First-principles data

When Cu₃In₂AlO₆ (C2/m) (under uniaxial strain of +1% in the [100] direction) is calculated with PBEsol, the CBM effective mass is 0.50 mₑ.

We ran MACE-MPA-0 (machine-learned potential) on Pb₃ZnS₄ (R3̄m) (remark: without LO-TO splitting) and found that its highest phonon wavenumber at q = 0 (without LO–TO splitting) is 265 1/cm.

We ran LDA on PdNi3Sn4 (Pm) (+1% biaxial strain in the (100) plane) and found that its N(E) within ~0.2 eV of EF is 0.282 states/eV per atom and its ⟨σ∥⟩ (tension positive) is 0.925 GPa.

We ran LDA on Ti₂HgC₂ (P4mm) (under uniaxial strain of -0.75% in the [110] direction) and found that its N(E) within ~0.2 eV of EF is 0.291 states/eV per atom.